DFT results

We ran r2SCAN+rVV10 on a neutral B interstitial in r-BN (64-atom cell, B-rich) and found that its defect formation enthalpy ΔH_f is 6.1 eV.
When a neutral O vacancy in YbBi2O4Br [P4/mmm, tetragonal] (32-atom cell, from the pure elements) is calculated with r2SCAN meta-GGA (remark: doubtful: the result may have an error that comes from the set-up or the analysis), the defect formation enthalpy ΔH_f is -0.3 eV.
We ran vdW-DF2 on a neutral Ag antisite on the Rb site in Rb2ScAgF6 [Fm-3m, cubic] (30-atom cell, from the pure elements) (remark: doubtful: the cell's symmetry or starting geometry may have kept it from a lower structure) and found that its defect formation enthalpy ΔH_f is 4.5 eV.
We ran PET-OMat-S (machine-learned potential) on a neutral Ni vacancy (site 3 of 5) in TaNi14Ga [P4/mmm] (32-atom cell, from the pure elements) and found that its defect formation enthalpy ΔH_f is 1.8 eV.
When a neutral Rh interstitial in SrRh4Ga6 [P-6m2, hexagonal] (33-atom cell, from the pure elements) is calculated with GGA-PBEsol, the defect formation enthalpy ΔH_f is 1.5 eV.
We ran PET-MAD-S 1.6 (machine-learned potential) on a neutral Zn antisite on the Rh site (6-fold site) in SrRh2Zn2 [I4/mmm, tetragonal] (30-atom cell, from the pure elements) and found that its defect formation enthalpy ΔH_f is -0.1 eV.
When a neutral Se vacancy (site 2 of 2) in Pt3SSe2Te3 [Cm] (27-atom cell, from the pure elements) is calculated with optB86b-vdW (remark: doubtful: it includes the strain energy of another functional's geometry), the defect formation enthalpy ΔH_f is 1.8 eV.
When a neutral Mn-on-Sb antisite in LiMnSb [P4/nmm] (24-atom cell, from the pure elements) is calculated with r2SCAN+rVV10, the defect formation enthalpy ΔH_f is 4.4 eV.
When a neutral O interstitial in MgMnCo3O8 [C2, monoclinic] (26-atom cell, from the pure elements) is calculated with GGA-PBEsol, the defect formation enthalpy ΔH_f is 1.3 eV.
When a neutral K vacancy in K2AgVCl6 [P-3m1, trigonal] (30-atom cell, from the pure elements) is calculated with r2SCAN meta-GGA (remark: doubtful: the reference from which the result counts may be unsound), the defect formation enthalpy ΔH_f is 3.6 eV.
We ran BLYP on a neutral N interstitial defect in Y2Pt3AlSi4 [P-4m2, tetragonal] (30-atom cell, from the pure elements) (remark: doubtful: it includes the strain energy of another functional's geometry) and found that its defect formation enthalpy ΔH_f is 0.3 eV.
We ran r2SCAN+D3(BJ)-ATM on a neutral Hf vacancy in Hf2Sn3S10 [P-3m1, trigonal] (45-atom cell, from the pure elements) and found that its defect formation enthalpy ΔH_f is 7.9 eV.
When a neutral Ga vacancy in VNi2Ga [P6_3/mmc, hexagonal] (32-atom cell, from the pure elements) is calculated with r2SCAN meta-GGA, the defect formation enthalpy ΔH_f is 2.7 eV.
We ran HSE06 hybrid DFT on a neutral Al vacancy (next to 2 As and 2 Sb) in In2AlAsSb2 [Pm] (24-atom cell, from the pure elements) (remark: doubtful: it includes the strain energy of another functional's geometry) and found that its defect formation enthalpy ΔH_f is 3.3 eV.
We ran r2SCAN meta-GGA on a neutral Cu interstitial defect in GaAl3B2P6 [C2, monoclinic] (36-atom cell, from the pure elements) (remark: doubtful) and found that its defect formation enthalpy ΔH_f is 2.2 eV.
We ran HSE06 hybrid DFT on a neutral F interstitial in SrPtWO6 [P312] (27-atom cell, from the pure elements) and found that its defect formation enthalpy ΔH_f is -0.2 eV.
When a neutral Ni vacancy (next to 10 Ni and 2 Sb) in Ni8Sb [I4/mmm, tetragonal] (27-atom cell, Ni-rich) is calculated with r2SCAN meta-GGA, the defect formation enthalpy ΔH_f is 0.8 eV.
When a neutral H interstitial in Sn3Si5C2Ge6 [P1] (32-atom cell, from the pure elements) is calculated with rev-vdW-DF2 (remark: doubtful: it includes the strain energy of another functional's geometry), the defect formation enthalpy ΔH_f is -0.8 eV.
We ran MS1 on a neutral Al vacancy (site 5 of 5) in Al5NAs4 [Cm, monoclinic] (50-atom cell, from the pure elements) (remark: doubtful: it includes the strain energy of another functional's geometry) and found that its defect formation enthalpy ΔH_f is 2.8 eV.
We ran GGA-PBEsol on a neutral Ga antisite on the Sb site in InGaPSb [I2_12_12_1, orthorhombic] (32-atom cell, from the pure elements) and found that its defect formation enthalpy ΔH_f is 1.3 eV.
When a neutral Ga vacancy (site 2 of 2) in Ga3Al4N7 [C2/m, monoclinic] (42-atom cell, from the pure elements) is calculated with r2SCAN meta-GGA, the defect formation enthalpy ΔH_f is 5.2 eV.
When a neutral Sc antisite on the Mg site in MgScTiS4 [Imma, orthorhombic] (28-atom cell, from the pure elements) is calculated with MACE-MPA-0 (machine-learned potential), the defect formation enthalpy ΔH_f is -0.3 eV.
We ran HSE06 hybrid DFT on a neutral Zr vacancy (next to 3 C and 3 N) in Hf3Zr2C2N3 [Cm, monoclinic] (30-atom cell, from the pure elements) (remark: doubtful: it includes the strain energy of another functional's geometry) and found that its defect formation enthalpy ΔH_f is 5.4 eV.
When a neutral O interstitial in ScHfPt [Pnma] (24-atom cell, from the pure elements) is calculated with r2SCAN meta-GGA, the defect formation enthalpy ΔH_f is -3.8 eV.
When a neutral S vacancy (site 7 of 8) in Hg3Zn5S8 [Pm] (32-atom cell, from the pure elements) is calculated with DFT-LDA (remark: doubtful: it includes the strain energy of another functional's geometry), the defect formation enthalpy ΔH_f is 2.7 eV.
When a neutral S vacancy (site 4 of 4) in Zn7S4Se3 [Cm, monoclinic] (28-atom cell, from the pure elements) is calculated with PET-OMat-S (machine-learned potential), the defect formation enthalpy ΔH_f is 3.5 eV.
We ran HSE06 hybrid DFT on a neutral Se antisite on the Co site in a sheet of CoPtSe4 (36-atom cell, from the pure elements) (remark: doubtful: it includes the strain energy of another functional's geometry) and found that its defect formation enthalpy ΔH_f is 1.2 eV.
When a neutral Mo vacancy in HfMoN [P3m1, trigonal] (27-atom cell, from the pure elements) is calculated with r2SCAN meta-GGA, the defect formation enthalpy ΔH_f is 1.9 eV.
When a neutral O interstitial defect in Sr2MgAu4Ge3 [P-4m2, tetragonal] (30-atom cell, from the pure elements) is calculated with DFT-LDA (remark: doubtful: it includes the strain energy of another functional's geometry), the defect formation enthalpy ΔH_f is -3.4 eV.
When a neutral Ge vacancy in PtNi3GeSi3 [R3] (32-atom cell, from the pure elements) is calculated with r2SCAN+SOC (remark: doubtful: it includes the strain energy of another functional's geometry), the defect formation enthalpy ΔH_f is -1.5 eV.
When a neutral Ge vacancy in Cs2Hg3Ge2S8 [P-1, triclinic] (30-atom cell, from the pure elements) is calculated with HSE06 hybrid DFT (remark: doubtful: it includes the strain energy of another functional's geometry), the defect formation enthalpy ΔH_f is 2.8 eV.
When a neutral Sc vacancy in LaScNi2Ga2 [P-3m1, trigonal] (24-atom cell, from the pure elements) is calculated with r2SCAN meta-GGA, the defect formation enthalpy ΔH_f is 2.9 eV.